Calculated properties

When SnSi2 (I-4m2, #119) is calculated with GFN1-xTB (tight binding), the mean atomic volume is 25.1 Å^3/atom.
We ran RPBE on LaNi2PbSi (I4mm, #107) and found that its near-Fermi-level density of states (DOS, window half-width ≈ 0.2 eV) is 0.800 states/eV per atom.
When tetragonal perovskite SrSnO3 is calculated with PBE, the electron effective mass is 0.29 mₑ.
We ran LAK on Fe2Mn (I4/mmm, #139) (-4.5% [110] uniaxial strain, lateral dimensions fixed) (remark: doubtful: it relaxed to a cell whose proportions differ from the given one's by over 8%) and found that its near-Fermi-level density of states (DOS, window half-width ≈ 0.2 eV) is 0.730 states/eV per atom, its mean magnitude of the group velocity on the Fermi surface is 4.221 10⁵ m/s, its spin polarization near EF is -64.26 %, its highest spin magnetic moment among all atomic sites is 3.667 Bohr magnetons, its E(ε) − E(0) is 14.57 meV/atom and its σ_uniaxial (tensile > 0) is -7.177 GPa.
When TaSbO5 (I4mm, #107) is calculated with PBE, the mean atomic volume is 19.1 Å^3/atom.
We ran EAM (force field) on TaW5 (Cmmm, #65) and found that its isotropic shear modulus μ (Hill approximation) is 139.4 GPa and its isotropic Young's modulus in the Voigt–Reuss–Hill (VRH) scheme is 359.9 GPa.
When TaNbW2 (P2/m, #10) (+2% (001) biaxial strain) is calculated with PBEsol, the mean atomic volume is 16.8 Å^3/atom.
We ran PBE on Pd6GeSi5 (P4mm, #99) (remark: doubtful: it includes the strain energy of another functional's geometry) and found that its formation enthalpy is -0.45 eV atom⁻¹.
We ran PW91 on a two-dimensional structure of TaMoS2Se2 (remark: doubtful) and found that its work function Φ is 5.68 eV.
We ran optB88-vdW on SrCu2O3 (Cmmm) (at 3 GPa) and found that its theoretical Eg is 0.00 eV.
We ran PBEsol on AgCu3O2 (R-3m) and found that its bulk modulus K is 89 GPa.
When TiN (P63/mmc, #194) is calculated with SCAN, the near-Fermi-level density of states (DOS, window half-width ≈ 0.2 eV) is 0.356 states/eV per atom.